Calculated properties

According to ωB97M-V/SMD//B3LYP-D4 with no outer waters, the [AsO₂(C₂O₄)]³⁻ trianion in the aqueous phase (trigonal pyramidal, singlet, ligand bound by 1 carboxyl O; ligand, in any protonation state: oxalate) has a Wiberg bond index (WBI) for As–O(carboxyl) of 0.26, a min. Wiberg BO for As–O(oxo) of 1.12 and a highest As–oxo Wiberg bond order of 1.13.